Simulation summary

With r2SCAN on HSE06 geometries, we obtain for a substitutional S impurity adjacent to a substitutional S impurity in silicon (Si) (charge +1, spin 1/2, about D3d symmetry, nucleus: S with 3 Si at 2.29 to 2.30 Å, part of the defect, 2.29 Å from the atom with the most spin, mean of 2 alike) (remark: probably depends on the cell's size; sensitive to the k-mesh; the isotropic part lacks core polarization) an A_iso(³³S) of 102 MHz and an anisotropic ³³S hyperfine parameter b (A∥ = a + 2b) of 1.06 MHz.

Calculations on substitutional S on the As site adjacent to antisite Ga on the As sublattice in gallium arsenide (GaAs) (charge 0, spin 1/2, about C1 symmetry, nucleus: S with 4 Ga at 2.43 to 2.52 Å, part of the defect, 4.06 Å from the atom with the most spin) with hybrid DFT (HSE06) (remark: sensitive to the k-mesh; the isotropic part lacks core polarization) yield an A_iso(³³S) of -1.47 MHz and an anisotropic ³³S hyperfine parameter b (A∥ = a + 2b) of 0.17 MHz.